According to r²SCAN, an O atom (bonded to 3 In; 2.75 Å from the defect) (the lower in coupling of 2 such) at interstitial H (charge -1; as H on metal; nearest metals In at 2.1 Å, In at 2.2 Å, In at 2.4 Å, In at 2.5 Å and In at 3.2 Å) in amorphous In$_{2}$O$_{3}$ (a-In$_{2}$O$_{3}$) (remark: such values missed their lab check; a learned potential made the glass; usually not the lowest form at this charge; includes a lasting rearrangement of the glass) has a C_Q(¹⁷O) of 5.23 MHz and a η (EFG) of 0.47.